Computed values

According to r²SCAN, the (10-10) surface of Co2PtSi6 (P-3m1) (6.6 Å film) (remark: doubtful: it includes the strain energy of another functional's geometry) has a surface energy σ of 1.80 J m⁻².